First-principles data

1. SnLa<sub>2</sub>Te (C2/c), 119Sn Mössbauer resonance: r2SCAN+rVV10 average isomer shift relative to CaSnO<sub>3</sub> or SnO<sub>2</sub> 2.00 mm/s
2. In<sub>5</sub>MgTe<sub>8</sub> (C2): r2SCAN+rVV10 average net Bader charge per Mg atom 1.59 e, average net Bader charge per In atom 0.76 e, average net Bader charge per Te atom -0.68 e
3. Zr2Te4O11Cl2 (P-1): r2SCAN+rVV10 elastic constant C<sub>24</sub> 8.6 GPa, elastic constant C<sub>25</sub> 7.6 GPa, elastic constant C<sub>26</sub> -0.8 GPa, elastic constant C<sub>34</sub> 10.4 GPa, elastic constant C<sub>35</sub> 1.4 GPa, elastic constant C<sub>36</sub> -1.8 GPa
4. Pd<sub>6</sub>NiFe<sub>2</sub> (Fmmm): DFT (r2SCAN) calculated energy gap 0.00 eV
5. BiSnK<sub>2</sub> (Pbcm): r2SCAN+rVV10 D<sub>calc</sub> 4.63 g/cm³
6. La<sub>6</sub>GeSb<sub>5</sub> (C2/m): r2SCAN+rVV10 n(La 5d) per atom summed over filled states 2.0, n(La 4f) per atom summed over filled states 0.1, barycentre of the filled part of the La 4f band referenced to the Fermi energy -0.85 eV, n(Ge 4s) per atom summed over filled states 1.5, barycentre of the filled part of the Ge 4s band referenced to the Fermi energy -6.93 eV, n(Ge 4p) per atom summed over filled states 3.1
7. La2Y2In3 (Cmmm): DFT (r2SCAN) n(La 5d) per atom summed over filled states 2.2, barycentre of the filled part of the La 5d band referenced to the Fermi energy -1.13 eV, n(La 4f) per atom summed over filled states 0.1, barycentre of the filled part of the La 4f band referenced to the Fermi energy -0.86 eV, n(Y 4d) per atom summed over filled states 2.1, barycentre of the filled part of the Y 4d band referenced to the Fermi energy -1.85 eV
8. VSb<sub>2</sub> (C2/m): DFT (r2SCAN) average net Bader charge per V atom 0.89 e, average net Bader charge per Sb atom -0.44 e
9. BaRhAgSn2 (I-4m2), 119Sn Mössbauer spectrum: DFT (r2SCAN) isomeric shift of Sn referred to CaSnO<sub>3</sub> or SnO<sub>2</sub> 1.93 mm/s, ΔE<sub>Q</sub>(Sn) -1.08 mm/s, V<sub>zz</sub> at the Sn nucleus 12.3 ×10²¹ V/m², EFG asymmetry (Sn) 0.61
10. Li2Zn(CO3)2 (R-3): DFT (r2SCAN) unsigned quadrupole coupling constant (QCC) of O 7.68 MHz, O NQR frequency ν<sub>NQR</sub> (highest line) 2.04 MHz
11. LiGdC<sub>2</sub>O<sub>6</sub> (C2/c): hybrid DFT (HSE06) calculated minimum vertical gap between the valence and conduction bands 6.93 eV
12. Zr<sub>4</sub>C<sub>2</sub>BiP (P-6m2): DFT (r2SCAN) bare intraband plasma frequency ħω_p 3.50 eV, minimum unscreened plasma energy over polarizations 1.47 eV, first (lowest) plasmon energy 18.53 eV, −ε<sub>1</sub>/ε<sub>2</sub> at 633 nm 0.04, solar absorptance α<sub>s</sub> (opaque) 43 %, visible transmittance T<sub>vis</sub> at a film thickness of 10 nm 30 %
13. Ca2Cu5Zn5 (Pmmm): DFT (r2SCAN) lightness in the CIE L*a*b* color space 91, CIELAB a* -4, b* coordinate in CIELAB colour space 19, metric chroma C*<sub>ab</sub> 20
14. Cu<sub>6</sub>KP<sub>2</sub> (P4/mmm): DFT (r2SCAN) mean imaginary part of the interband dielectric function from 800 to 2500 nm 6.7
15. Ga<sub>3</sub>Pt<sub>2</sub>Y (P6/mmm): DFT (r2SCAN) imaginary part of the interband dielectric function at 3 eV 10, imaginary part of the interband dielectric function at 5 eV 9.7
16. Zn<sub>12</sub>Er (I4/mmm): DFT (r2SCAN) elastic constant C<sub>11</sub> 201 GPa, elastic constant C<sub>12</sub> 38.0 GPa, elastic constant C<sub>13</sub> 60.5 GPa, elastic constant C<sub>33</sub> 151 GPa, elastic constant C<sub>44</sub> 63.8 GPa, elastic constant C<sub>66</sub> 50.8 GPa